Computed values

Formula  Symmetry  Case  Method  Remark  Result
monoclinic HfO2  #14  B at the Hf position, chemical potentials referenced to the elemental phases  hybrid DFT (HSE06)  a hybrid suits this metal reservoir poorly; not checked against measurements  E_form (E_F at midgap) 5.39 eV; favoured charge state with the Fermi energy at the middle of the band gap -1 e; E_f(q = +3, E_F = E_VBM) 4.60 eV; E_f(q = -1, E_F = E_VBM) 8.23 eV
ferroelectric LiNbO3  R3c  interstitial Ni, with the pure elements as reservoirs  r²SCAN with HSE06 band edges  a lower state may be missing; not checked against measurements  E_form (E_F at midgap) -0.38 eV; favoured charge state with the Fermi energy at the middle of the band gap 2 e
c-AsB  -  interstitial Mg atom, chemical potentials referenced to the elemental phases  r²SCAN with HSE06 band edges  a lower state may be missing; not checked against measurements  E_form (E_F at midgap) 4.53 eV; favoured charge state with the Fermi energy at the middle of the band gap 2 e
In3AlAs4  P-43m  O on As's site, an ordered alloy, with the pure elements as reservoirs  r²SCAN+rVV10 with HSE06 band edges  not checked against measurements  E_form (E_F at midgap) -1.25 eV; favoured charge state with the Fermi energy at the middle of the band gap 1 e